Computed values

1. amorphous HfO₂ with 6.7×10¹⁴ OH/cm², (cyclopentadienyl)tris(dimethylamido)hafnium adsorbed on a full inhibitor layer of ethanethiol (bound by EtSH + OH* → C2H5S* + H2O; 3.3 per nm²), less one molecule per cell,, simulation cell cross-section 1.19 nm²: transition-state theory on optB88-vdW//r²SCAN+rVV10 (remark: not checked against measurements; one patch of a glass that a learned potential made; with estimated vibrations) Arrhenius activation energy of molecular desorption at 250 °C 1.39 eV, log10 k_des (k_des in s⁻¹) for desorption of the intact molecule at 150 °C 2.6, log10 k_des (k_des in s⁻¹) for desorption of the intact molecule at 250 °C 5.7, log10 k_des (k_des in s⁻¹) for desorption of the intact molecule at 350 °C 7.9
2. amorphous SiO₂ with 4.1×10¹⁴ OH/cm², trichloro(cyclopentadienyl)hafnium adsorbed on a full inhibitor layer of bis(dimethylamino)dimethylsilane (bound by SiMe2(NMe2)2 + H* → SiC4H12N* + C2H7N; 2.1 per nm²), simulation cell cross-section 1.45 nm²: transition-state theory on ωB97M-V//r²SCAN+rVV10 (remark: not checked against measurements; one patch of a glass that a learned potential made; the slab has a lower form; with estimated vibrations) Arrhenius activation energy of molecular desorption at 250 °C 0.76 eV, log10 k_des (k_des in s⁻¹) for desorption of the intact molecule at 150 °C 8.7, log10 k_des (k_des in s⁻¹) for desorption of the intact molecule at 250 °C 10.5, log10 k_des (k_des in s⁻¹) for desorption of the intact molecule at 350 °C 11.6
3. a-Si₃N₄ with 4.3 NH₂/nm² and 4.3 NH/nm², MoCl5 adsorbed on a full inhibitor layer of benzotriazole (bound by benzotriazole + NH2* → C6H4N3* + NH3; 3.4 per nm²), simulation cell cross-section 1.16 nm²: transition-state theory on HSE06-D3(BJ)//r²SCAN+rVV10 (remark: not checked against measurements; one patch of a glass that a learned potential made; the slab has a lower form; with estimated vibrations) Arrhenius activation energy of molecular desorption at 400 °C 0.69 eV, log10 k_des (k_des in s⁻¹) for desorption of the intact molecule at 250 °C 9.9, log10 k_des (k_des in s⁻¹) for desorption of the intact molecule at 400 °C 11.4, log10 k_des (k_des in s⁻¹) for desorption of the intact molecule at 550 °C 12.3
4. clean TiN(100), TiCl4 adsorbed on a full inhibitor layer of acetylacetone (enol) (bound by Hacac → C5H7O2* + ½ H2; 3.4 per nm²), less one molecule per cell,, simulation cell cross-section 1.78 nm²: transition-state theory on r²SCAN+rVV10 (remark: not checked against measurements; it binds more strongly between the inhibitors; the adsorbed precursor is ionized, so this holds only at about one per cell; with estimated vibrations) Arrhenius activation energy of molecular desorption at 250 °C 0.87 eV, base-10 logarithm of the Arrhenius A factor for non-dissociative desorption in s⁻¹ at 250 °C 16.2, log10 k_des (k_des in s⁻¹) for desorption of the intact molecule at 150 °C 5.8, log10 k_des (k_des in s⁻¹) for desorption of the intact molecule at 250 °C 7.8, log10 k_des (k_des in s⁻¹) for desorption of the intact molecule at 350 °C 9.1
5. amorphous Al₂O₃ with 7.2×10¹⁴ OH/cm², tricarbonyl(cycloheptatriene)molybdenum adsorbed on a full inhibitor layer of acetylacetone (enol) (bound by Hacac + OH* → C5H7O2* + H2O; 3.6 per nm²), simulation cell cross-section 1.11 nm²: transition-state theory on ωB97M-V//r²SCAN+rVV10 (remark: not checked against measurements; one patch of a glass that a learned potential made; the slab has a lower form; with estimated vibrations) Arrhenius activation energy of molecular desorption at 250 °C 0.66 eV, log10 k_des (k_des in s⁻¹) for desorption of the intact molecule at 150 °C 10.0, log10 k_des (k_des in s⁻¹) for desorption of the intact molecule at 250 °C 11.6, log10 k_des (k_des in s⁻¹) for desorption of the intact molecule at 350 °C 12.6
6. clean tungsten (110) surface, tricarbonyl(trimethylenemethane)ruthenium adsorbed on a full inhibitor layer of trimethoxy(propyl)silane (bound by Si(nPr)(OMe)3 → SiC5H13O2* + CH2O* + ½ H2; 2.0 per nm²), less one molecule per cell,, simulation cell cross-section 1.48 nm²: transition-state theory on optB88-vdW//r²SCAN+rVV10 (remark: not checked against measurements; the adsorbed molecule has taken so much charge that it has all but reacted; the reference layer relaxed to a lower form; with estimated vibrations) Arrhenius activation energy of molecular desorption at 250 °C 4.09 eV, log10 k_des (k_des in s⁻¹) for desorption of the intact molecule at 150 °C -28.4, log10 k_des (k_des in s⁻¹) for desorption of the intact molecule at 250 °C -19.1, log10 k_des (k_des in s⁻¹) for desorption of the intact molecule at 350 °C -12.8
7. bare Mo(110), MoCl5 adsorbed on a full inhibitor layer of trimethoxy(phenyl)silane (bound by SiPh(OMe)3 → SiC9H13O3* + ½ H2; 1.3 per nm²), less one molecule per cell,, 1.54 nm² cell: transition-state theory on r²SCAN+rVV10 (remark: not checked against measurements; a better pose may have been missed; the adsorbed precursor is ionized, so this holds only at about one per cell; with estimated vibrations) Arrhenius activation energy of molecular desorption at 400 °C 1.18 eV, base-10 logarithm of the Arrhenius A factor for non-dissociative desorption in s⁻¹ at 400 °C 16.8, log10 k_des (k_des in s⁻¹) for desorption of the intact molecule at 250 °C 5.5, log10 k_des (k_des in s⁻¹) for desorption of the intact molecule at 400 °C 8.0, log10 k_des (k_des in s⁻¹) for desorption of the intact molecule at 550 °C 9.6
8. clean ruthenium (0001) surface, tricarbonyl(2,3-dimethylbutadiene)ruthenium adsorbed on a full inhibitor layer of aniline (bound by aniline → C6H6N* + ½ H2; 1.9 per nm²), less one molecule per cell,, simulation cell cross-section 1.57 nm²: transition-state theory on rev-vdW-DF2//r²SCAN+rVV10 (remark: not checked against measurements; with estimated vibrations) Arrhenius activation energy of molecular desorption at 250 °C 3.67 eV, log10 k_des (k_des in s⁻¹) for desorption of the intact molecule at 150 °C -24.0, log10 k_des (k_des in s⁻¹) for desorption of the intact molecule at 250 °C -15.6, log10 k_des (k_des in s⁻¹) for desorption of the intact molecule at 350 °C -9.9